Calculated properties

| formula | symmetry | system | theory | remark | static dielectric constant κ |
|---|---|---|---|---|---|
| Ca2YAgSe4 | P2/m | - | r²SCAN+D3(BJ)-ATM | - | 16.3 |
| CsRb2TlCl6 | R3 | - | SG4 | - | 6.6 |
| ordered BaS0.25Se0.75 | No. 65 | -2.4% biaxial strain in the (100) plane | DFT-r2SCAN | - | 12.2 |
| CsSnTeS2 | No. 1 | - | DFT-r2SCAN | - | 9.4 |
| Ac2NSeI | No. 12 | - | DFT-PBEsol | - | 13.6 |
| ordered Cs1.5Na0.5Mo0.5W0.5O4 | No. 156 | -0.5% biaxial strain in the (0001) plane | DFT-r2SCAN | - | 8.0 |
| LiLa2CuO2S2 | P-4m2 | -0.8% biaxial strain in the (100) plane | DFT-r2SCAN | - | 17.9 |
| Ca4AsSeSCl | No. 119 | +0.5% uniaxial strain along [100] | DFT-r2SCAN | - | 12.0 |
| ordered Mg0.5Zn0.5S0.25Se0.75 | No. 25 | - | DFT-r2SCAN | - | 8.0 |
| CaMg5N4 | No. 5 | - | r²SCAN+D4 | - | 13.7 |
| CuGaC4N4 | No. 215 | - | DFT-r2SCAN | - | 3.3 |
| RbSrCO3F | P-6m2 | -1% biaxial strain in the (10-10) plane | DFT-r2SCAN | - | 6.9 |
| Sn4S7O | No. 1 | - | DFT-r2SCAN | - | 9.2 |
| Ba2ZnF6 | No. 164 | +1.5% uniaxial strain along [0001] | DFT-PBEsol | - | 16.5 |
| GaAl3N4 | R3m | - | r²SCAN+D3(BJ) | - | 8.3 |
| KNa2PO3S | No. 8 | -0.5% biaxial strain in the (001) plane | DFT-r2SCAN | - | 6.4 |
| AlPS2Se2 | No. 1 | - | DFT-PBEsol | - | 9.0 |
| aluminum arsenate | No. 216 | - | DFT-PBEsol | - | 4.2 |
| Cs5AuO2Te | P4/mmm | - | DFT-PBEsol | doubtful | 11.1 |
| Li2HgBr4 | No. 121 | at 1.5 GPa | r²SCAN+D4 | - | 6.6 |
| MgZn5S4Se2 | No. 156 | +2% biaxial strain in the (0001) plane, other dimensions held | DFT-r2SCAN | - | 9.0 |
| Be2Al2Si2P5N | No. 1 | -2.4% uniaxial strain along [100] | DFT-PBEsol | doubtful | 13.0 |
| Al7PAs5Sb | No. 160 | - | DFT-PBEsol | doubtful | 11.8 |
| CsAgOsO4 | No. 82 | - | r²SCAN+D3(BJ) | doubtful | 6.4 |